Calculated properties

Q: What does hybrid DFT (HSE06) give for Ba2O8Si3 (P2_1, #4) (+1.5% biaxial (001) strain at constant perpendicular cell length)?
A: The calculated band gap is 6.17 eV.

Task: estimate the DFT-PBEsol result for ordered Mg0.5Zn0.5MoN2 (P-3m1, #164) (-2.4% uniaxial deformation along [0001]).
Answer: electron effective mass 0.53 m_e

Q: What does DFT (r2SCAN) give for CrRh2Pb (I4/mmm) (-1% biaxial strain in the (001) plane)?
A: The volume is 15.8 Å³/atom.

Q: What does PBEsol+DMFT give for Ir2MnTa (Pmmm, #47) ((001) in-plane biaxial strain of +0.75%) (remark: not the ground state)?
A: The largest lasting moment of a d shell in the paramagnet is 2.089 μB and the largest instantaneous moment of a d shell is 2.720 μB.

Task: estimate the SevenNet-l3i5 (machine-learned potential) result for HgPb2Se5Zn2 (R3m, #160) (remark: without LO-TO splitting).
Answer: highest zone-center phonon 185 cm-1

Q: What does r2SCAN+D3(BJ) give for C26H12F2N2O4 (P21/c)?
A: The calculated band gap is 1.72 eV.

Q: What does r2SCAN+D3(BJ) give for F3Kr (P2_1/c, #14) (at 0.5 GPa)?
A: The lowest optical phonon at the zone centre (negative if imaginary) is 36.42 cm⁻¹.

Q: What does LDA+SOC give for ordered Cs0.5K0.5CaP (P4mm, #99) (remark: doubtful)?
A: The electron effective mass is 0.30 m_e.

Q: What does DD-RSH-CAM give for CsTaF6 (R-3)?
A: The calculated smallest direct gap is 13.60 eV.

Task: estimate the DFT-PBEsol result for CaGa2Mg5 (Immm, #71).
Answer: formation energy -0.19 eV/atom

Task: estimate the SevenNet-0 (machine-learned potential) result for Ca2MoO5 (C2, #5).
Answer: bulk modulus 70 GPa

Task: estimate the optB88-vdW result for infinite-layer CuO2Sr (P4/mmm, #123).
Answer: formation energy -2.06 eV/atom

Task: estimate the hybrid DFT (HSE06) result for Na9PTe3 (Pm-3m, #221) (remark: doubtful: it includes the strain energy of another functional's geometry).
Answer: formation energy -0.83 eV/atom

Task: estimate the vdW-DF-cx result for S2Se2SnV (P-3m1, #164) (fixed NbSnS2Se2 cell).
Answer: density of states within about 0.2 eV of the Fermi level 0.305 states/eV per atom, spin polarisation near the Fermi level 84.50 % and largest spin moment on one atom 1.242 μB

Q: What does DFT-PBEsol give for MnWZr10 (P-1, #2)?
A: The volume is 20.5 Å³/atom.

Task: estimate the PET-OMat-S (machine-learned potential) result for Ta2IrNi8 (C2/m).
Answer: formation energy -0.27 eV/atom